Simulation summary

ordered Ga<sub>0.2</sub>Al<sub>0.8</sub>N (No. 44) / r2SCAN meta-GGA / V/N: 11 Å³ per atom
Ba<sub>2</sub>Au<sub>2</sub>Sn (No. 71) / PET-OMat-S (machine-learned potential) / V/N: 31 Å³ per atom
Cd<sub>2</sub>Zn<sub>3</sub>HgS<sub>5</sub>Te (No. 1) / r2SCAN meta-GGA / V/N: 24 Å³ per atom
Ag<sub>3</sub>AuAl<sub>4</sub>S<sub>2</sub>Te<sub>6</sub> (No. 1) / DFT (PBEsol) / V/N: 27 Å³ per atom
1T-NbS<sub>2</sub> / rev-vdW-DF2 / V/N: 19 Å³ per atom
V2MnMo (P4/mmm) / r2SCAN meta-GGA / V/N: 13 Å³ per atom
CoRhTe<sub>2</sub>Br<sub>2</sub> (No. 6) / LDA+U / V/N: 23 Å³ per atom
MoGeSi (Fmm2) / PET-OMAD-S (machine-learned potential) / V/N: 14 Å³ per atom
ordered Ta<sub>0.75</sub>Nb<sub>0.25</sub>Ir<sub>2</sub> (No. 1) / r2SCAN meta-GGA / V/N: 15 Å³ per atom
LaPtI (No. 164) / PET-MAD-S 1.6+D3(BJ) (machine-learned potential) (remark: doubtful: it relaxed to a cell whose proportions differ from the given one's by over 8%) / V/N: 32 Å³ per atom
Sr<sub>4</sub>IrAu (No. 123) / r2SCAN meta-GGA / V/N: 34 Å³ per atom
ordered Ag<sub>2</sub>Te<sub>0.5</sub>SeS<sub>1.5</sub> (No. 12) / LAK / V/N: 22 Å³ per atom